Simulation summary

compound & symmetry & case & method & remark & result \\
\hline
gaseous Se(NH2)(OiPr)⁻ & - & doublet, anion of: amido(isopropoxo)selenium & ωB97X-D3(BJ) & - & Hirshfeld partial charge on selenium -0.19 e; q$_{Hirshfeld}$(NH2 ligand) -0.25 e; net Hirshfeld charge on the OiPr ligand -0.56 e; spin population (Hirshfeld) of the selenium atom 0.59; Hirshfeld spin population on the NH2 ligand 0.20; Hirshfeld spin population of the OiPr group 0.20 \\
the gas-phase insertion RuOF4 + SiH2 → RuO(SiH2F)F3 & - & - & PW6B95-D3(BJ)//ωB97X-D3(BJ) & the same calculation in ωB97M-V missed its lab check on transition metals' reaction enthalpies; a species has a lower, rearranged form & enthalpy change of the reaction at 298 K -455.1 kJ/mol \\
a-SiO$_{2}$ with 4.1 OH/nm² & - & etch step (*O)3Si(OH) + HF(g) + H2O(g) → (*O)3SiF + H2O(g) + H2O(g) (HF replacing OH, with H2O as the proton's relay), at a site where one Si atom starts bonded to O at 1.59, O at 1.61, O at 1.64, O at 1.65 Å, 1.45 nm² cell & transition-state theory on ωB97M-V//r2SCAN+rVV10 with a CCSD(T) cluster correction & r2SCAN+rVV10 missed its lab check on barriers; one patch of a glass that a learned potential made; one site of one small amorphous model; the surface is metastable, as it has a lower form & lg(k/s⁻¹) at 25 °C, reactant already adsorbed -9.9; lg(k/s⁻¹) at 250 °C, reactant already adsorbed -0.6; lg(k/s⁻¹) at 600 °C, reactant already adsorbed 4.3 \\
the gas-phase reaction Cu(P(CH3)3)(acac) → Cu(P(CH3)3) + acac & - & acac: acetylacetonate & PBE0-D3(BJ) & not checked against measurements & reaction enthalpy Δ$_{r}$H at T = 298 K 409.3 kJ/mol; reaction entropy at 298 K and 1 bar 193 J/(mol K) \\
bare monoclinic ZrO2(-111) & - & reaction Zr* + TiF4(g) → [1 Ti in Zr's place]* + ZrF4(g) at a top Zr atom (originally bonded to 6 O), 1.33 nm² cell & r2SCAN+rVV10 & not checked against measurements & energy change of the conversion reaction 0.81 eV \\
HfZrO4 & P-1 & C on O's site, an ordered alloy, on the 2i site with 1 Hf + 2 Zr + 1 O neighbours at a mean 2.20 Å & DD-RSH-CAM & a charge may not be stable & transition level ε(+/0) measured from the VBM 3.87 eV; transition level ε(+/0) measured down from the CBM 2.65 eV; transition level ε(0/-) measured from the VBM 3.97 eV; transition level ε(0/-) measured down from the CBM 2.54 eV; transition level ε(-/2-) measured from the VBM 4.13 eV; transition level ε(-/2-) measured down from the CBM 2.38 eV \\
gaseous CuCp(py) & - & py: pyridine & PBE0-D3(BJ) & - & μ 6.78 D; E(HOMO) -5.01 eV; computed HOMO-LUMO energy gap 3.26 eV; vibrational zero-point energy 455.8 kJ/mol; standard molar entropy at 298 K 457 J/(mol K); harmonic wavenumber of the most intense infrared absorption 776 cm-1 \\
reaction of H$_{2}$SO$_{4}$ with Ti(OH)$_{3}$–OTi(OH)$_{3}$ (model compound for TiO$_{2}$) that cleaves the Ti–O linkage in aqueous solution & - & 3 further explicit waters, etchant at 1 mol/L, its parts already together, a path on which the metal first binds the new group & ωB97M-V/C-PCM//B3LYP-D4 & this method missed its lab check; a lower path may exist; the metal has fewer neighbors than in many solids, so may react far more easily than its film; the metal may hold too few waters; ωB97M-V's barriers on metals are below measured ones; forms with a further bridge, which can be much lower, were left out & free energy of activation ΔG$_{act}$ (25 °C, max. rise from reactants or any prior minimum) 52.3 kJ/mol; log₁₀(k$_{TST}$/s⁻¹) per bond (25 °C, [preassociated etchant] = 1 M) 3.6 \\
wurtzite ZnO & - & Ag substitutional on Zn, in the growth that favours it most, with chemical potentials relative to the elements of 0 eV for Ag and -2.18 eV for Zn & r2SCAN with HSE06 band edges + a polaron self-interaction correction & not checked against measurements & defect formation energy at the valence band maximum (q = 0) 2.09 eV; E$_{form}$ (E$_{F}$ at midgap) 2.09 eV \\
TaO$_{2}$ → TaO + O (gas phase) & - & - & r2SCAN-D4//ωB97X-D3(BJ) & not checked against measurements & bond dissociation energy at 0 K 7.11 eV \\
In adatom on suspended graphene with a 5-7 tilt grain boundary (misorientation angle 21.8°) & - & where it lands, in a periodic sheet of 96 atoms & r2SCAN+rVV10 & - & work function of the atom-bearing side 3.82 eV \\
monoclinic HfO2 & P21/c & Na on Hf's site, net spin 2 μB at charge +1 and 1 μB at charge 0 & HSE06 + one-dimensional multiphonon theory & the same atoms are lower as another defect; the host also self-traps holes; from an extrapolated curve; near or past the s-wave limit, so it only shows fast capture; such values missed their lab check badly, and real capture can be far faster & direct multiphonon-emission cross section for valence-band hole capture at 300 K, q = 0 1.9e-15 cm²; direct multiphonon-emission cross section for valence-band hole capture at 150 K, q = 0 5.5e-16 cm²; direct multiphonon-emission cross section for valence-band hole capture at 450 K, q = 0 3.2e-15 cm²; nonradiative hole capture coefficient at 300 K, direct multiphonon emission, for a centre initially in charge state 0 1.2e-08 cm³/s; activation energy of the hole capture cross section near 300 K for charge state 0 0.04 eV \\